First-principles data

HSE gives BaSr2FeO5 (space group Immm) (spins alternating (110) planes) (remark: doubtful) a net moment of 0.00 μB/atom. GGA-PBEsol gives Sr2NiO4 (space group I4/mmm) (AFM, alternating (001) planes) a lattice constant a of 3.783 Å, a lattice constant c of 12.27 Å, a density of 5.634 g/cm³ and a mean distance to the nearest neighbour of 2.066 Å. M06-2X gives yttrium pentaphosphide (space group P2_1/m) (uniaxially strained by +3% along [100]) a computed smallest direct gap of 3.433 eV. mBEEF predicts that C11H24Cl6In2Te2 (space group P-1) has a mean electron mass of 1.92 m_e.